Simulation summary

Compound  Space group  Case  Method  Remark  low-frequency dielectric constant  observed
Ba₂LaNbO₆  R3̄, No. 148  -  PBEsol  -  72.3  Ba2LaNbO6 (phase not stated): static permittivity = 37.4 (ceramic, at 7.2 GHz)
Hf3ZrO8  P2/m  -  PBEsol  -  28.1  -
CdMg₃SeTe₃  R3m, No. 160  P = 2 GPa  r2SCAN  -  7.7  -
chalcopyrite zinc germanium phosphide  -  +1% equibiaxial strain in (110), other strain components zero  PBEsol  doubtful  14.2  unstrained ZnGeP2 (chalcopyrite, I-42d): static permittivity = 11.48
Cu₂CdCl₄  P4̄2m, No. 111  keeping the Cu₂ZnCl₄ lattice  r2SCAN+D3(BJ)  doubtful  8.1  -
BaGeO₃ (barium germanate)  P2₁2₁2₁, No. 19  -  PBEsol  -  11.8  -
Pb₆SiO₈  F4̄3m, No. 216  -  r2SCAN  -  11.7  -
Ba₂LuSbO₆  Fm3̄m, No. 225  -  r2SCAN  -  20.3  -
Cu4ZrS4  I-42m  -1.6% biaxial strain in the (110) plane  PBEsol  -  10.7  -
BaCdOPo  P6₃mc, No. 186  -  r2SCAN  doubtful: two programs disagree under PBEsol  13.1  -
Ca2ThTeS3  Amm2  -  r2SCAN  -  12.4  -
YInGaAlP₄  Pm, No. 6  -  r2SCAN  -  12.0  -
MgCdSi₂As₄  I4̄, No. 82  uniaxially strained by +1.2% along [110]  r2SCAN  -  12.3  -
BeCa₃O₄  I4̄2m, No. 121  -  r2SCAN  -  13.6  -
CsKH2  R3m  -  PBEsol  -  8.1  -
Cs₅AuO₂Te  P4/mmm, No. 123  -  PBEsol  doubtful  11.1  -
Mg4ZnS2Te3  Imm2  -  PBEsol  -  8.5  -
Mg6SO3Se2  P1  -  PBEsol  -  8.9  -
Ba₂AlNbO₆ (barium aluminum niobate)  Fm3̄m, No. 225  -  PBEsol  -  25.6  -
GaAlS₂Se  Cm, No. 8  -  SG4  -  9.5  -
SrBi₂TiO₆  R3, No. 146  P = 4 GPa  r2SCAN  -  33.5  -
SrCaAuP  F4̄3m, No. 216  -  N12  doubtful  50.2  -
MgOF  C2/m, No. 12  -  r2SCAN+D3(BJ)  -  7.7  -
AlIn₃S₄Se₂  Cm, No. 8  -  r2SCAN  -  7.5  -
AlAsS₃Se  P1, No. 1  -  r2SCAN  -  7.8  -
Zn₂ZrO₄  C2/m, No. 12  -  PBEsol  -  18.2  -
SrInGaSe₄  I222, No. 23  -  PBEsol  -  12.9  -
thortveitite (Sc2Si2O7)  C2/m  -  r2SCAN  -  9.8  -
BeCN2  I-42d  -  PBEsol  -  6.7  -
KAuS₂  P4/mbm, No. 127  -  PBEsol  -  9.8  -
SrCaSe₄  P2/c, No. 13  -  PBEsol  -  16.2  -
zinc-blende ZnSe  F-43m  +2.25% uniaxial strain along [110]  LDA+U  -  9.6  unstrained ZnSe (F-43m): static permittivity = 9 (radar frequency)